{"formula": "MnLa2C2", "sg": "No. 139", "xc": "MACE-MPA-0 (machine-learned potential)", "wavenumber of the lowest-lying optical phonon at the Brillouin zone centre (negative if imaginary) [cm-1]": 102.3}
{"formula": "ordered Cs0.5Na0.5CdP", "sg": "No. 99", "xc": "GGA-PBEsol", "wavenumber of the lowest-lying optical phonon at the Brillouin zone centre (negative if imaginary) [cm-1]": 57.57}
{"formula": "PbCd4S5", "sg": "I4/mmm", "xc": "GGA-PBEsol", "wavenumber of the lowest-lying optical phonon at the Brillouin zone centre (negative if imaginary) [cm-1]": 34.10}
{"formula": "Fe6In2N", "sg": "No. 123", "xc": "PET-OMat-S (machine-learned potential)", "wavenumber of the lowest-lying optical phonon at the Brillouin zone centre (negative if imaginary) [cm-1]": 92.49}
{"formula": "CoNi2Sn4", "sg": "No. 166", "xc": "MACE-MPA-0 (machine-learned potential)", "wavenumber of the lowest-lying optical phonon at the Brillouin zone centre (negative if imaginary) [cm-1]": 83.71}
{"formula": "FeZn6", "sg": "No. 225", "xc": "GGA-PBEsol", "wavenumber of the lowest-lying optical phonon at the Brillouin zone centre (negative if imaginary) [cm-1]": 56.26}
{"formula": "Ba2Cu2BiSb", "sg": "No. 115", "xc": "SevenNet-0 (machine-learned potential)", "wavenumber of the lowest-lying optical phonon at the Brillouin zone centre (negative if imaginary) [cm-1]": -57.20}
{"formula": "In3GaP4", "sg": "Amm2", "case": "+2.25% biaxial strain in the (001) plane", "xc": "GGA-PBEsol", "wavenumber of the lowest-lying optical phonon at the Brillouin zone centre (negative if imaginary) [cm-1]": 52.98}
{"formula": "LuAl2GaN4", "sg": "No. 65", "xc": "SevenNet-l3i5 (machine-learned potential)", "wavenumber of the lowest-lying optical phonon at the Brillouin zone centre (negative if imaginary) [cm-1]": 89.74}
{"formula": "MgCoSn", "sg": "No. 129", "xc": "PET-OMat-S (machine-learned potential)", "wavenumber of the lowest-lying optical phonon at the Brillouin zone centre (negative if imaginary) [cm-1]": 99.71}
{"formula": "HfPdSb", "sg": "P-62m", "xc": "PET-OMat-S (machine-learned potential)", "wavenumber of the lowest-lying optical phonon at the Brillouin zone centre (negative if imaginary) [cm-1]": 45.06}
{"formula": "V3WC4", "sg": "No. 123", "xc": "GFN1-xTB (tight binding)", "wavenumber of the lowest-lying optical phonon at the Brillouin zone centre (negative if imaginary) [cm-1]": 104.6}